With ωB97X-D3(BJ), we obtain for gaseous Hf(OH)3I a dipole moment of 3.84 D. Calculations on gaseous RuO(OH)2F2 with ωB97X-D3(BJ) yield a dipole moment of 0.53 D. With ωB97X-D3(BJ), we obtain for gaseous Ti(CH3C(O)O)Br3 a dipole moment of 4.18 D. With rev-vdW-DF2, we obtain for gaseous Bi(C8H18PS2)3 (C8H18PS2 has SMILES CC(C)CP(=S)([S-])CC(C)C) (from the crystal with space group P21/c, Z = 4 per primitive cell) a dipole moment of 0.43 D and a mean Bi-S bond length of 2.823 Å. With ωB97X-D3(BJ), we obtain for gaseous Nb(CH3N(CH3)NH)Br4 a dipole moment of 7.62 D. Calculations on gaseous MnCpI with ωB97X-D3(BJ) yield a dipole moment of 3.34 D. Calculations on gaseous AlMe2(hmds) (name: (bis(trimethylsilyl)amido)dimethylaluminium) with ωB97M-V without VV10//ωB97X-D3(BJ) yield a dipole moment of 0.30 D. Calculations on gaseous Ti(CH3)2Br2 with ωB97X-D3(BJ) yield a dipole moment of 2.17 D. Calculations on gaseous MoO(NH2)4 with ωB97X-D3(BJ) yield a dipole moment of 1.86 D. Calculations on gaseous Si(CH3)2(N(CH3)2)(OCH2CH3) with ωB97X-D3(BJ) yield a dipole moment of 1.28 D. Calculations on gaseous Sc(N(CH3)2)2I with ωB97X-D3(BJ) yield a dipole moment of 3.73 D. With ωB97X-D3(BJ), we obtain for gaseous Mn(CH3CH2O)Cp a dipole moment of 1.36 D.